DFT results

According to EAM (force field), B2 Mo$_{0.5}$W$_{0.5}$ has an energy of mixing from Mo and W in the Im-3m structure of 12.64 meV/atom.